r2SCAN-L run on Ca4RhIn3 [Pmm2] finished: DOS near EF (about ±0.2 eV) = 0.516 states/eV per atom
HSE12 run on cubic HfNiAgAl [F-43m, #216] finished: DOS near EF (about ±0.2 eV) = 0.294 states/eV per atom, avg. Fermi velocity vF = 5.288 10⁵ m/s, shear modulus (VRH average) = 34.97 GPa, E_VRH = 96.24 GPa, c11 = 142.4 GPa, c12 = 122.7 GPa
GGA-PBEsol run on tetragonal VMoNi8 [P4/m, #83] finished: DOS near EF (about ±0.2 eV) = 1.181 states/eV per atom, shear modulus (VRH average) = 101.0 GPa, E_VRH = 266.6 GPa, c11 = 353.9 GPa, c12 = 176.1 GPa, c13 = 207.1 GPa
HSE06 hybrid DFT run on trigonal PtNiCu2Al6 [P3m1, #156] finished: DOS near EF (about ±0.2 eV) = 0.154 states/eV per atom
DFT-LDA run on hexagonal SrPtCu4 [P-6m2, #187] finished: DOS near EF (about ±0.2 eV) = 0.296 states/eV per atom
LDA (VWN) run on tetragonal Nb7Mn [I4/mmm, #139] finished: DOS near EF (about ±0.2 eV) = 1.031 states/eV per atom
r2SCAN+SOC run on tetragonal Zn5Al2 [I4/mmm, #139], at 2.5 gigapascals finished: DOS near EF (about ±0.2 eV) = 0.241 states/eV per atom
vdW-DF-C09 run on trigonal Au5Ag4Bi [P3m1, #156], fixed Au5In4Bi cell finished: DOS near EF (about ±0.2 eV) = 0.402 states/eV per atom
GGA-PBEsol run on ZrSnS2Se2, 2D slab, +0.5% in-plane biaxial strain finished: DOS near EF (about ±0.2 eV) = 0.157 states/eV per atom, E_strained − E_unstrained = 0.401 meV per atom, avg. in-plane σ2D (tension > 0) = 0.366 N/m
OFR2 run on Ca4CdSn2 [R-3m] finished: DOS near EF (about ±0.2 eV) = 0.167 states/eV per atom
r2SCAN+D3(BJ) run on V5Se2 [I4/mmm], +4.5% shear strain between [100] and [001] finished: DOS near EF (about ±0.2 eV) = 0.803 states/eV per atom, E_strained − E_unstrained = 0.307 meV per atom, shear stress τ = 0.492 GPa
GGA-PBEsol run on tetragonal HfPd6Sn [P4/mmm, #123], fixed HfRh6Sn cell finished: DOS near EF (about ±0.2 eV) = 0.172 states/eV per atom